- LuGa3 (Pm-3m), +1.5% uniaxial strain along [111]: WC N(E) within ~0.2 eV of E_F 0.379 states/eV per atom, mean Fermi speed 7.950 10⁵ m/s
- rutile NbO2 (P42/mnm), on the lattice of HfO2: DFT-PBE mean nearest-neighbour (NN) spacing 2.071 angstrom, ⟨d_NN⟩ (Nb site, 6-fold coordination) 2.099 angstrom
- Sn2CSiO8 (C2), +1% biaxial strain in the (100) plane: DFT-PBE d_max from Sn to its first coordination shell 2.017 angstrom, ε_⊥ (normal to the (100) plane) -0.827 %
- BaSrTi2O6 (P4/mmm), +3% biaxial strain in the (001) plane: rigid-ion Morse (force field) cell volume per atom 13 Å3/atom
- Ti3V2Si3 (P63/mcm), -1.5% biaxial strain in the (10-10) plane: DFT-PBE N(E) within ~0.4 eV of E_F 0.677 states/eV per atom, strain-induced change in total energy 6.554 meV per atom, average in-plane normal stress (+ tensile, − compressive) -4.942 GPa
- InVN2Cl2 (Cm), -3% biaxial strain in the (100) plane: DFT (LDA) calculated band gap E_g 1.1 eV
- GeSi5N8 (R-3m): GFN1-xTB (tight binding) (remark: doubtful) hole effective mass m_h* harmonically averaged over directions 3.046 m_0
- Co2Al2O5 (P63/mmc): DFT-r2SCAN net magnetic moment μ 0.0 μB per atom
- K2NaGaAs2 (Ibam), -3% biaxial strain in the (001) plane, other dimensions held: PBE0@PBE calculated direct band gap 2.562 eV
- Ti (Im-3m): BLYP N(E) within ~0.2 eV of E_F 2.371 states/eV per atom, mean Fermi speed 2.917 10⁵ m/s
- Ga2NP (P3m1), -3% biaxial strain in the (0001) plane: r²SCAN+rVV10 calculated band gap E_g 0.0 eV
- CdI2-type FeBr2: PET-OMat-S (machine-learned potential) (remark: doubtful: it includes the strain energy of another functional's geometry) formation enthalpy -0.5 eV per atom; vs experimental value: formation enthalpy -249.8 kJ/mol (298 K)